DFT results

formula & space group & theory & direction-averaged hole mass m_h (harmonic mean) [m₀] & G_H [GPa] & modulus of elasticity (Hill average) [GPa] & Poisson's ratio ν_H in the Hill approximation & longitudinal sound velocity v_l (polycrystalline) [km s⁻¹] \\
\hline
Pb2HgS2Te & No. 8 & GGA-PBEsol & 0.339 & 16.60 & 42.67 & 0.285 & 2.647 \\